crystal, space group, case, method, remark, result, experimental value
tetragonal CoCuAl, "I4mm, No. 107", -, PBEsol, -, electronic density of states near the Fermi level (within about 0.2 eV) 0.497 states/eV per atom; average v_F 3.763 10⁵ m/s; VRH shear modulus G 81.01 GPa; E_VRH 210.6 GPa; elastic constant C11 240.1 GPa; elastic constant C12 139.7 GPa, -
cubic Ba2FeH6, "Fm-3m, No. 225", -, HSE06, -, formation energy -0.5 eV per atom, -
tetragonal Nb4Rh4Ga2BiSb, "I-4, No. 82", cell parameters taken from Nb4Co4Ga2BiSb, r2SCAN+rVV10, -, calculated energy band gap 0.5 eV, -
Ta2MoCB2, Pm, -, r2SCAN, -, B-site bond length averaged over the 5 nearest neighbours 2.092 Å, -
orthorhombic ordered In0.25Ga0.75As, "Pmm2, No. 25", under biaxial strain of +0.5% in the (010) plane, AM05, -, energy relative to the unstrained structure 0.515 meV atom⁻¹; ⟨σ_∥⟩ (tension positive) 0.635 GPa, -
triclinic WAlS3O, "P-1, No. 2", -, HSE06, -, formation energy -0.9 eV per atom, -
L12 PtCu3, -, under biaxial strain of -1.2% in the (001) plane, PBEsol, -, electronic density of states near the Fermi level (within about 0.2 eV) 0.465 states/eV per atom; energy relative to the unstrained structure 2.012 meV atom⁻¹; ⟨σ_∥⟩ (tension positive) -2.293 GPa, -
WRu2Ni, P4/mmm, -, HSE06, -, incompressibility 326 GPa, -
cubic NiN, "F-43m, No. 216", -, r2SCAN, -, average volume per atom 10 Å3/atom, -
rhombohedral CaTaN2, "R-3m, No. 166", -, HSE06, -, wavenumber of the lowest-lying optical phonon at the Brillouin zone centre (negative if imaginary) 168.2 cm^-1, -
TaIr, P4/mmm, -, HSEsol, -, Debye temperature from elastic constants 336.4 K, -
orthorhombic La2IrPd, "Amm2, No. 38", -, PET-OMat-S (machine-learned potential), without LO-TO splitting, highest Γ-point phonon frequency 128 cm^-1, -
rhombohedral AuRhS2, "R-3m, No. 166", -, HSE06, -, average volume per atom 19 Å3/atom, -
MgZn3S2Te2, R3m, -, PET-OMAD-S (machine-learned potential), -, average volume per atom 24 Å3/atom, -
Cd4HgSe2Te3, R3m, -, r2SCAN, -, ρ_calc 6.049 g/cm3; mean nearest-neighbour distance 2.734 Å; lattice constant a 4.524 Å; lattice constant c 55.33 Å; Hg-site bond length averaged over the 4 nearest neighbours 2.776 Å, -
Zr2W2C3, R-3m, -, PET-OMat-S (machine-learned potential), -, formation energy -0.5 eV per atom, -
hexagonal LiSrBi, "P6_3/mmc, No. 194", -, HSE06, -, formation energy -1.0 eV per atom, -
SnGeSeTe, R3m, -, WC, doubtful: it includes the strain energy of another functional's geometry, formation energy -0.3 eV per atom, -
MgBe2ZnS4, P-42m, -1% biaxial strain in the (001) plane, r2SCAN, -, energy relative to the unstrained structure 1.276 meV atom⁻¹; ⟨σ_∥⟩ (tension positive) -1.180 GPa, -
hexagonal TaAl, "P-6m2, No. 187", -, vdW-DF, -, calculated energy band gap 0.0 eV, "TaAl (phase not stated): band gap 0 eV (metallic, no gap)"
zinc-blende SrO, F-43m, -, PET-OMat-S (machine-learned potential), -, E − E_rocksalt 142.9 meV atom⁻¹, -
trigonal Hf2SnS3Se3, "P3m1, No. 156", under biaxial strain of -3% in the (0001) plane, r2SCAN+D3(BJ), -, energy relative to the unstrained structure 22.78 meV atom⁻¹; ⟨σ_∥⟩ (tension positive) -5.339 GPa, -
monoclinic Ba2CaMgZn2Se6, "C2/m, No. 12", -, WC, -, calculated energy band gap 1.8 eV, -
K2LiInCl6, P-3m1, -, PBEsol, -, average high-frequency dielectric constant 2.824; direction-averaged n(0) 1.681; refractive index difference n_e − n_o -0.004, -